Calculations on a single gas-phase pair of neutral Li and B atoms (lowest electronic state found, head-on collision, by centre-of-mass energy) with scalar-relativistic MP2 (remark: not checked against measurements) yield a distance of closest approach (at 1 eV) of 1.421 Å, a distance of closest approach (at 3 eV) of 1.249 Å, a distance of closest approach (at 10 eV) of 0.941 Å, a distance of closest approach (at 30 eV) of 0.638 Å, a distance of closest approach (at 100 eV) of 0.4123 Å and a distance of closest approach (at 300 eV) of 0.253 Å.

With scalar-relativistic ωB97M-V, we obtain for a single gas-phase pair of neutral In and Re atoms (lowest electronic state found, head-on collision, by centre-of-mass energy) (remark: not checked against measurements) a distance of closest approach (at 300 eV) of 0.984 Å, a distance of closest approach (at 1000 eV) of 0.741 Å and a distance of closest approach (at 3000 eV) of 0.546 Å.

Calculations on an isolated pair of neutral Cr and Ag atoms (lowest electronic state found, head-on collision, by centre-of-mass energy) with scalar-relativistic CCSD(T) (remark: not checked against measurements) yield a distance of closest approach (at 10 eV) of 1.592 Å, a distance of closest approach (at 30 eV) of 1.342 Å, a distance of closest approach (at 100 eV) of 1.055 Å, a distance of closest approach (at 300 eV) of 0.819 Å, a distance of closest approach (at 1000 eV) of 0.603 Å and a distance of closest approach (at 3000 eV) of 0.4215 Å.

With scalar-relativistic MP2, we obtain for an isolated pair of neutral Zr and Nb atoms (lowest electronic state found, head-on collision, by centre-of-mass energy) (remark: not checked against measurements) a distance of closest approach (at 30 eV) of 1.354 Å, a distance of closest approach (at 100 eV) of 1.130 Å, a distance of closest approach (at 300 eV) of 0.905 Å and a distance of closest approach (at 1000 eV) of 0.656 Å.

Calculations on a single gas-phase pair of neutral In and Sb atoms (lowest electronic state found, head-on collision, by centre-of-mass energy) with scalar-relativistic r2SCAN (remark: not checked against measurements) yield a distance of closest approach (at 1 eV) of 2.117 Å, a distance of closest approach (at 3 eV) of 1.982 Å, a distance of closest approach (at 10 eV) of 1.759 Å, a distance of closest approach (at 30 eV) of 1.513 Å, a distance of closest approach (at 100 eV) of 1.234 Å and a distance of closest approach (at 300 eV) of 0.991 Å.

Calculations on an isolated pair of neutral Mn and Ba atoms (lowest electronic state found, head-on collision, by centre-of-mass energy) with scalar-relativistic ωB97M-V (remark: not checked against measurements) yield a distance of closest approach (at 3000 eV) of 0.4456 Å.

With scalar-relativistic MP2, we obtain for a single gas-phase pair of neutral Li and Pt atoms (lowest electronic state found, head-on collision, by centre-of-mass energy) (remark: not checked against measurements; lacks spin-orbit coupling, which matters here) a distance of closest approach (at 1 eV) of 1.480 Å, a distance of closest approach (at 3 eV) of 1.368 Å, a distance of closest approach (at 10 eV) of 1.181 Å, a distance of closest approach (at 30 eV) of 0.974 Å and a distance of closest approach (at 100 eV) of 0.740 Å.

With scalar-relativistic r2SCAN, we obtain for a single gas-phase pair of neutral C and Ru atoms (lowest electronic state found, head-on collision, by centre-of-mass energy) (remark: not checked against measurements) a distance of closest approach (at 1 eV) of 1.226 Å, a distance of closest approach (at 3 eV) of 1.191 Å, a distance of closest approach (at 10 eV) of 1.107 Å, a distance of closest approach (at 30 eV) of 0.977 Å, a distance of closest approach (at 100 eV) of 0.794 Å and a distance of closest approach (at 300 eV) of 0.606 Å.

Calculations on a single gas-phase pair of neutral Cl and Ti atoms (lowest electronic state found, head-on collision, by centre-of-mass energy) with scalar-relativistic Hartree-Fock (remark: not checked against measurements) yield a distance of closest approach (at 1 eV) of 1.756 Å, a distance of closest approach (at 3 eV) of 1.672 Å, a distance of closest approach (at 10 eV) of 1.494 Å, a distance of closest approach (at 30 eV) of 1.251 Å, a distance of closest approach (at 100 eV) of 0.943 Å and a distance of closest approach (at 300 eV) of 0.712 Å.

With scalar-relativistic CCSD(T), we obtain for a single gas-phase pair of neutral H and Ag atoms (lowest electronic state found, head-on collision, by centre-of-mass energy) (remark: not checked against measurements) a distance of closest approach (at 1000 eV) of 0.1943 Å and a distance of closest approach (at 3000 eV) of 0.1044 Å.

Calculations on a single gas-phase pair of neutral Ni and Pt atoms (lowest electronic state found, head-on collision, by centre-of-mass energy) with scalar-relativistic Hartree-Fock (remark: not checked against measurements; lacks spin-orbit coupling, which matters here) yield a distance of closest approach (at 3 eV) of 1.869 Å, a distance of closest approach (at 10 eV) of 1.630 Å, a distance of closest approach (at 30 eV) of 1.376 Å and a distance of closest approach (at 100 eV) of 1.100 Å.

With scalar-relativistic MP2, we obtain for a single gas-phase pair of neutral Ni and Os atoms (lowest electronic state found, head-on collision, by centre-of-mass energy) (remark: not checked against measurements; lacks spin-orbit coupling, which matters here; far from CCSD(T), as second order isn't enough) a distance of closest approach (at 10 eV) of 1.464 Å.

Calculations on an isolated pair of neutral Ge and Os atoms (lowest electronic state found, head-on collision, by centre-of-mass energy) with scalar-relativistic r2SCAN (remark: not checked against measurements; lacks spin-orbit coupling, which matters here) yield a distance of closest approach (at 1 eV) of 1.746 Å, a distance of closest approach (at 3 eV) of 1.690 Å, a distance of closest approach (at 10 eV) of 1.563 Å, a distance of closest approach (at 30 eV) of 1.378 Å and a distance of closest approach (at 100 eV) of 1.126 Å.

With scalar-relativistic MP2, we obtain for a single gas-phase pair of neutral H and Ni atoms (lowest electronic state found, head-on collision, by centre-of-mass energy) (remark: not checked against measurements) a distance of closest approach (at 1000 eV) of 0.1565 Å and a distance of closest approach (at 3000 eV) of 0.0781 Å.

With scalar-relativistic LDA, we obtain for a single gas-phase pair of neutral Sc and Cs atoms (lowest electronic state found, head-on collision, by centre-of-mass energy) (remark: not checked against measurements) a distance of closest approach (at 1000 eV) of 0.611 Å and a distance of closest approach (at 3000 eV) of 0.4256 Å.

Calculations on a single gas-phase pair of neutral Tc and Te atoms (lowest electronic state found, head-on collision, by centre-of-mass energy) with scalar-relativistic PBE0 (remark: not checked against measurements) yield a distance of closest approach (at 1 eV) of 1.946 Å, a distance of closest approach (at 3 eV) of 1.877 Å, a distance of closest approach (at 10 eV) of 1.722 Å, a distance of closest approach (at 30 eV) of 1.509 Å, a distance of closest approach (at 100 eV) of 1.228 Å and a distance of closest approach (at 300 eV) of 0.964 Å.